Computed values

When Ni3Pd7 (11-2) (#12) (outermost layer Ni3Pd7, subsurface Ni3Pd7) is calculated with r²SCAN, the work function is 4.84 eV. When SrRh2P2 (001) (#139) (outermost layer P, subsurface 2 Rh) is calculated with r²SCAN, the work function is 4.78 eV.